PdCdSr3O6 [R-3c]; HSE06; calculated least direct gap: 3.61 eV; calculated band gap with spin-orbit coupling: 3.52 eV